DFT results

a free-standing (101) film of 6 cation layers cut from tetragonal (P42/nmc) ZrO2, indexed on a 3.6 × 3.6 × 5.2 Å cell, with 2 H2O taken up on each face, doped with 1 Sr for Zr and 1 O vacancy per 45 Å² cell, dopants in the second cation layer / one-shot HSE06 on r2SCAN+rVV10 orbitals and geometries (remark: not checked against measurements; includes a lasting rearrangement of the host) / energy of solution of rock-salt SrO with formation of monoclinic ZrO2 -0.353 eV per Sr